Calculated properties

Calculations on CaNi2GaSi in I4mm with PET-OMat-S (machine-learned potential) yield a K0 of 87 GPa. Calculations on rock-salt MnTe in Fm-3m with DFT-PBE (remark: not the ground state) yield a K0 of 43 GPa. In experiments on MnTe (P63/mmc), the bulk modulus is 54 GPa.